DFT results

With r2SCAN, we obtain for an O atom (bonded to 1 In and 3 Zn; 3.34 Å from the defect) at an O vacancy with one H 4.4 Å away (charge +1; as H on metal; the missing O was bonded to 2 Ga and 1 Zn; the metals nearest to the vacant site are Ga at 1.8 Å, Ga at 2.0 Å, Zn at 2.7 Å, Zn at 2.9 Å and Zn at 3.2 Å) in amorphous InGaZnO4 (cooled at 3 K/ps) (remark: such values missed their lab check; a learned potential made the glass) a quadrupole coupling C_Q of ¹⁷O of 0.89 MHz and a field-gradient asymmetry η of 0.77. With LC-ωPBE-D3(BJ)/SMD//B3LYP-D4, we obtain for F⁻-induced Hf–O bond scission in the HfO₂ model cluster Hf(OH)₃-OHf(OH)₃ in water (6 further explicit waters, etchant at 1 mol/L, an alternative to the lowest path found, a path on which the metal first binds the new group) (remark: this method missed its lab check; the metal has fewer neighbors than in many solids, so may react far more easily than its film; the metal may hold too few waters; ωB97M-V's barriers on metals are below measured ones; forms with a further bridge, which can be much lower, were left out) a Gibbs energy barrier at 25 °C (largest rise from the reactants or any minimum reached first) of 66.2 kJ/mol. With ωB97M-V//ωB97X-D3(BJ), we obtain for the gas-phase ion-pair formation e⁻ + Co(CO)(NO)(thf) → Co(CO)(thf)⁺ + NO⁻ + e⁻ (thf: tetrahydrofuran) (remark: not checked against measurements; spin-contaminated) a thermochemical threshold energy at 0 K of 7.04 eV. Calculations on the reaction O-H* + Si2Cl6 → O-Si(SiCl3)Cl2* + HCl (first ligand exchange; SiCl3 = trichlorosilyl) on OH/H-terminated Si₀.₅Ge₀.₅(100), OH on the dimer Si and H on the dimer Ge, alternating sides along the row (1.22 nm² cell) with r2SCAN+rVV10 (remark: one random arrangement of the alloy) yield a zero-point correction to the activation barrier (from the adsorbed state) of -0.05 eV, a zero-point correction to the transition-state energy (relative to the separated reactants) of -0.03 eV, a zero-point correction to the adsorption energy before reaction of 0.03 eV and a zero-point correction to the reaction energy (from the separated reactants to the separated products) of -0.10 eV. Calculations on the aqueous conversion of [ScF3(OH)(H2O)2]⁻ (distorted octahedral, singlet) to [ScF3(OH)(H2O)]⁻ (trigonal bipyramidal, singlet) (balanced by liquid water) with PBE0-D3(BJ)/SMD//B3LYP-D4 with no outer waters (remark: not checked against measurements) yield a standard Gibbs energy change at 25 °C of 0.0 kJ/mol. With HSE06, we obtain for an oxygen divacancy (V_O–V_O) in alpha-aluminum oxide in #167 (net spin 1 μB at charge -1 and 0 μB at charge -2) a mass-weighted displacement ΔQ between the charge states (-1/-2) of 1.98 amu^½ Å and a largest displacement of an atom between the charge states (-1/-2) of 0.23 Å. With r2SCAN ΔSCF, we obtain for a La-for-Hf substitution neighboring a F-for-O substitution (La_Hf–F_O) in ordered Hf₀.₅Zr₀.₅O₂ in #7 (polar orthorhombic phase, Hf and Zr in alternate (001) planes, charge -2, on the O site with 2 Zr at 2.04 to 2.16 Å and 1 Hf at 2.13 Å, atom: Zr with 6 O at 2.10 to 2.54 Å and 1 F at 2.17 Å, 2.2 Å from the defect) (remark: such values missed their lab check, which had only other elements) a core-level Zr 3d binding-energy shift (relative to the perfect crystal) of -1.96 eV, an initial-state part of the Zr 3d shift (relative to the perfect crystal) of -1.04 eV and a final-state (screening) part of the Zr 3d shift (relative to the perfect crystal) of -0.92 eV. Calculations on N adatom overlayer on Al/Ru-terminated RuAl(110) (1.01 nm² cell) with rev-vdW-DF2 (remark: lies above a mixture of thinner and denser layers in rev-vdW-DF2) yield a work function (8.9 per nm²) of 5.58 eV, a mean Bader charge per adsorbate (8.9 per nm²) of -1.34 e, a work function (9.9 per nm²) of 5.57 eV and a mean Bader charge per adsorbate (9.9 per nm²) of -1.36 e.